First-principles data

* Mo₆C₅ in C2/m, B-for-C substitution (BC) (site 2 of 3), 1-in-15 replacement: DFT (r2SCAN) DOS within ~0.4 eV of E_F 0.550 states/eV per atom
* ThBiSe in P4/nmm, Zr substituting for Th, 1 in 8: PET-MAD-S 1.6 (machine-learned potential) energy of substitution 1.74 eV